[rev-vdW-DF2] Al(CH3)3I adsorbed on the Mo (111) facet: shortest adsorbate-to-substrate C–Mo bond distance = 2.39 Å, shortest adsorbate-to-substrate H–Mo bond distance = 2.15 Å, shortest adsorbate-to-substrate I–Mo bond distance = 2.88 Å, longest Al-C bond length in the adsorbate = 2.03 Å, Al-I bond length of the adsorbed species = 2.88 Å
[r2SCAN+rVV10] benzene adsorbed on bare β-Mo2N(001), associative (non-dissociative) adsorption at 0.69 nm⁻² (remark: the surface is metastable, as it has a lower form): shortest C(adsorbate)-Mo(surface) bond length = 2.23 Å, largest Δd(C-C) on adsorption = 0.083 Å
[rev-vdW-DF2] CO on Si-terminated h-MoSi2(10-11): shortest adsorbate-to-substrate C–Mo bond distance = 2.03 Å, C-O bond length of the adsorbed species = 1.16 Å